Simulation summary

According to r²SCAN, ZrTa (Fd-3m) (no spin) has a formation energy of 0.0 eV/atom.

At the r2SCAN+U level, Cu16In7VO32 (C2) shows a formation energy of -1.1 eV/atom.

At the r2SCAN+rVV10 level, rubidium calcium bromide (Pnma) shows a formation energy of -2.2 eV/atom.

According to r²SCAN, Pt3Si4 (C2/m) has a formation energy of -0.5 eV/atom.